Calculated properties

We ran PBE+D3 on C6H3N2Br5 (P1, triclinic) and found that its volume is 18.7 Å^3/atom. When NiZr2S4 (Cm, monoclinic) is calculated with r2SCAN+rVV10, the volume is 19.1 Å^3/atom. We ran r2SCAN on ThCuSn (P63/mmc, hexagonal) and found that its volume is 23.8 Å^3/atom. We ran r2SCAN on UWO6 (R-3, rhombohedral) and found that its volume is 14.8 Å^3/atom.